Computed values

1. BeCu2GeTe4 (space group I-4): HSE lattice thermal conductivity along the a axis at 300 K from the Boltzmann transport equation with HSE06 9.81 W m-1 K-1, lattice contribution to the thermal conductivity along b at 300 K (Boltzmann transport, HSE06 hybrid functional) 9.81 W m-1 K-1, lattice thermal conductivity along the c axis at 300 K (BTE, HSE06) 9.90 W m-1 K-1, HSE06 BTE mean free path Λ50 at 50% thermal conductivity accumulation at 300 K 152.2 nm, direction-averaged LTC in the isotopically pure limit at 300 K (phonon BTE at the HSE06 level) 10.08 W m-1 K-1, fractional four-phonon scattering rate Γ4/Γ_tot of heat-carrying phonons at 300 K from the HSE06 Boltzmann transport equation (BTE) 13.1 %
2. Na3BP2 (space group P21/c): HSE lattice thermal conductivity along the a axis at 300 K from the Boltzmann transport equation with HSE06 0.88 W m-1 K-1, lattice contribution to the thermal conductivity along b at 300 K (Boltzmann transport, HSE06 hybrid functional) 0.84 W m-1 K-1, lattice thermal conductivity along the c axis at 300 K (BTE, HSE06) 1.11 W m-1 K-1, HSE06 BTE mean free path Λ50 at 50% thermal conductivity accumulation at 300 K 8.9 nm, direction-averaged LTC in the isotopically pure limit at 300 K (phonon BTE at the HSE06 level) 0.95 W m-1 K-1, fractional four-phonon scattering rate Γ4/Γ_tot of heat-carrying phonons at 300 K from the HSE06 Boltzmann transport equation (BTE) 21.5 %
3. double perovskite TaInCa2O6: HSE lattice thermal conductivity along the a axis at 300 K from the Boltzmann transport equation with HSE06 4.72 W m-1 K-1, lattice contribution to the thermal conductivity along b at 300 K (Boltzmann transport, HSE06 hybrid functional) 4.37 W m-1 K-1, lattice thermal conductivity along the c axis at 300 K (BTE, HSE06) 4.98 W m-1 K-1, HSE06 BTE mean free path Λ50 at 50% thermal conductivity accumulation at 300 K 32.6 nm, direction-averaged LTC in the isotopically pure limit at 300 K (phonon BTE at the HSE06 level) 4.71 W m-1 K-1, fractional four-phonon scattering rate Γ4/Γ_tot of heat-carrying phonons at 300 K from the HSE06 Boltzmann transport equation (BTE) 10.6 %
4. ordered Mg0.8Hg0.2Se (space group R3m): HSE lattice thermal conductivity along the a axis at 300 K from the Boltzmann transport equation with HSE06 6.50 W m-1 K-1, lattice contribution to the thermal conductivity along b at 300 K (Boltzmann transport, HSE06 hybrid functional) 6.50 W m-1 K-1, lattice thermal conductivity along the c axis at 300 K (BTE, HSE06) 1.62 W m-1 K-1, HSE06 BTE mean free path Λ50 at 50% thermal conductivity accumulation at 300 K 30.6 nm, direction-averaged LTC in the isotopically pure limit at 300 K (phonon BTE at the HSE06 level) 5.12 W m-1 K-1, fractional four-phonon scattering rate Γ4/Γ_tot of heat-carrying phonons at 300 K from the HSE06 Boltzmann transport equation (BTE) 21.3 %
5. monoclinic strontium orthosilicate: HSE lattice thermal conductivity along the a axis at 300 K from the Boltzmann transport equation with HSE06 1.52 W m-1 K-1, lattice contribution to the thermal conductivity along b at 300 K (Boltzmann transport, HSE06 hybrid functional) 2.04 W m-1 K-1, lattice thermal conductivity along the c axis at 300 K (BTE, HSE06) 1.46 W m-1 K-1, HSE06 BTE mean free path Λ50 at 50% thermal conductivity accumulation at 300 K 12.6 nm, direction-averaged LTC in the isotopically pure limit at 300 K (phonon BTE at the HSE06 level) 1.66 W m-1 K-1, fractional four-phonon scattering rate Γ4/Γ_tot of heat-carrying phonons at 300 K from the HSE06 Boltzmann transport equation (BTE) 11.9 %
6. Gd2S3-type yttrium oxide: HSE lattice thermal conductivity along the a axis at 300 K from the Boltzmann transport equation with HSE06 2.84 W m-1 K-1, lattice contribution to the thermal conductivity along b at 300 K (Boltzmann transport, HSE06 hybrid functional) 4.28 W m-1 K-1, lattice thermal conductivity along the c axis at 300 K (BTE, HSE06) 1.62 W m-1 K-1, HSE06 BTE mean free path Λ50 at 50% thermal conductivity accumulation at 300 K 4.0 nm, direction-averaged LTC in the isotopically pure limit at 300 K (phonon BTE at the HSE06 level) 2.92 W m-1 K-1, fractional four-phonon scattering rate Γ4/Γ_tot of heat-carrying phonons at 300 K from the HSE06 Boltzmann transport equation (BTE) 23.6 %; vs expt.: Y2O3 (Ia-3): thermal conductivity = 13.5 W/(m K) (approximate value), thermal conductivity = 14 W/(m K) (293 K)
7. chalcopyrite SnMgAs2: HSE lattice thermal conductivity along the a axis at 300 K from the Boltzmann transport equation with HSE06 13.65 W m-1 K-1, lattice contribution to the thermal conductivity along b at 300 K (Boltzmann transport, HSE06 hybrid functional) 13.65 W m-1 K-1, lattice thermal conductivity along the c axis at 300 K (BTE, HSE06) 14.53 W m-1 K-1, HSE06 BTE mean free path Λ50 at 50% thermal conductivity accumulation at 300 K 298.1 nm, direction-averaged LTC in the isotopically pure limit at 300 K (phonon BTE at the HSE06 level) 14.21 W m-1 K-1, fractional four-phonon scattering rate Γ4/Γ_tot of heat-carrying phonons at 300 K from the HSE06 Boltzmann transport equation (BTE) 9.9 %
8. ordered Mg0.8Cd0.2S (space group R3m): HSE lattice thermal conductivity along the a axis at 300 K from the Boltzmann transport equation with HSE06 19.33 W m-1 K-1, lattice contribution to the thermal conductivity along b at 300 K (Boltzmann transport, HSE06 hybrid functional) 19.33 W m-1 K-1, lattice thermal conductivity along the c axis at 300 K (BTE, HSE06) 5.51 W m-1 K-1, HSE06 BTE mean free path Λ50 at 50% thermal conductivity accumulation at 300 K 42.6 nm, direction-averaged LTC in the isotopically pure limit at 300 K (phonon BTE at the HSE06 level) 15.43 W m-1 K-1, fractional four-phonon scattering rate Γ4/Γ_tot of heat-carrying phonons at 300 K from the HSE06 Boltzmann transport equation (BTE) 11.8 %